Formula, Space group, Functional, Volume [Å³ per atom]
ordered TlI1.5Br0.5, "I4mm, #107", r2SCAN, 42.4
Pd5H4, "I4/m, #87", r2SCAN, 9.4